First-principles data

With r2SCAN+rVV10, we obtain for monoclinic Na3LiTh2Se6 [C2/m] an electron band mass of 0.85 m₀.
Calculations on triclinic Ca2FeWO6 [P-1] with r2SCAN+U yield an electron band mass of 2.40 m₀.
With r2SCAN, we obtain for ZnSeF [C2] an electron band mass of 0.49 m₀.
Calculations on Zn4Se3S [P-43m] with r2SCAN yield an electron band mass of 0.15 m₀.
Calculations on trigonal KNa2RhH6 [P-3m1] with r2SCAN yield an electron band mass of 0.66 m₀.
With r2SCAN, we obtain for rhombohedral TlSn2(PO4)3 [R-3c] an electron band mass of 0.56 m₀.
With r2SCAN+rVV10, we obtain for hexagonal SrCaP2 [P-62m] an electron band mass of 0.42 m₀.
With r2SCAN, we obtain for Ca2ScPuN4 [P2/m] an electron band mass of 1.80 m₀.
Calculations on rhombohedral Fr3(B12H12)At [R-3m] with r2SCAN yield an electron band mass of 0.37 m₀.
With r2SCAN, we obtain for BaCa2MoO6 [R-3] an electron band mass of 1.60 m₀.
Calculations on BiTaO4 [Cm] with r2SCAN yield an electron band mass of 0.74 m₀.
With r2SCAN+rVV10, we obtain for monoclinic Tl3YU2Se6 [C2/m] an electron band mass of 0.95 m₀.
Calculations on monoclinic Rb2CoCl5 [P2/m] with r2SCAN+U+rVV10 yield an electron band mass of 6.80 m₀.
With r2SCAN, we obtain for monoclinic Li3Ge3P7 [P21/m] an electron band mass of 0.38 m₀.
Calculations on orthorhombic Li2S2O6·2H2O [Pnma] with r2SCAN+rVV10 yield an electron band mass of 2.40 m₀.
With r2SCAN+rVV10, we obtain for AmIF [P4/nmm] an electron band mass of 0.75 m₀.